Q: What does r²SCAN give for Zn3TeO6 in C2/c?
A: The formation energy from the elements is -1.5 eV atom⁻¹.

Task: estimate the r2SCAN+rVV10 result for Zn3SnO5 in Pmma, orthorhombic.
Answer: formation energy from the elements -1.7 eV atom⁻¹

Q: What does r²SCAN give for MgZr2O2N2 in F-43m, cubic?
A: The formation energy from the elements is -2.4 eV atom⁻¹.

Q: What does r2SCAN+rVV10 give for CmPS3 in P-1?
A: The formation energy from the elements is -1.2 eV atom⁻¹.